transition-state theory on r2SCAN+rVV10 (no better than guessing on published processes) gives the initial uptake of MoO2Cl2 after the inhibitor acetylacetone (enol) (100 Pa; a full layer wherever it stays) on bare Cu(111) vs. a-HfO2 (6.7 OH/nm²) (partial pressure of the precursor: 10 Pa) (remark: this method missed its lab check on sticking probabilities; first steps on ideal surfaces, not a film's selectivity; one patch of a glass that a learned potential made; the limits are for a further step that takes 1 s or no time; this approach missed its lab check on selectivity; uptake on Cu(111) is rough; uptake on HfO2 is rough) a lower limit of log10 of the uptake rate on Cu(111) over that on HfO2 (400 °C) of 4.2 and a upper limit of log10 of the uptake rate on Cu(111) over that on HfO2 (400 °C) of 6.5.